Calculated properties

We ran WC on Ga1 Mn1 Ni6 (P4/mmm, no. 123) (under uniaxial strain of -2.4% in the [001] direction) and found that its net magnetization is 0.64 μB/atom.

When Al1 As1 Ga6 Sb6 (R3m, no. 160) (P = 2 GPa) is calculated with r2SCAN, the unit-cell parameter a is 4.254 Å, the unit-cell edge length c is 72.90 Å, the mass density is 5.454 g cm⁻³, the average nearest-neighbour interatomic distance is 2.586 Å and the mean Sb-site bond distance (CN = 4) is 2.618 Å.

When Mg2ZnCoF8 (P-1) is calculated with r2SCAN, the average volume per atom is 11.1 Å³/atom.

When Al2 Ge1 Mn3 (Cmmm, no. 65) is calculated with PBEsol, the average volume per atom is 12.6 Å³/atom.

When Bi2 Cd2 Sr1 (P-3m1, no. 164) is calculated with LDA, the formation enthalpy is -0.37 eV/atom.

When Ni3 Pt4 W2 (C2/m, no. 12) (under uniaxial strain of -1.2% in the [100] direction) is calculated with r2SCAN, the average volume per atom is 13.6 Å³/atom.

We ran rev-vdW-DF2 on SnGeSSe (Pm) and found that its average electron effective mass is 0.25 m₀.

We ran HSE06 on Cr1 Na2 Sc1 Se4 (P2/m, no. 10) (120° spiral spin structure) and found that its net magnetization is 0.00 μB/atom.

When Ga1 In4 N4 Sb1 (R3m, no. 160) is calculated with rev-vdW-DF2, the calculated electronic band gap is 0.00 eV.

We ran HISS on C10H6Ga2F4N4 (C2/m) (+1.5% uniaxial strain along [001]) and found that its calculated electronic band gap is 5.44 eV.

When C3 Ge2 In1 N1 Si1 (Pm, no. 6) is calculated with HSE06, the average electron effective mass is 0.36 m₀.

We ran PBEsol on N1 Nb1 O2 Sr1 (I4/mcm, no. 140) and found that its compression modulus is 184 GPa.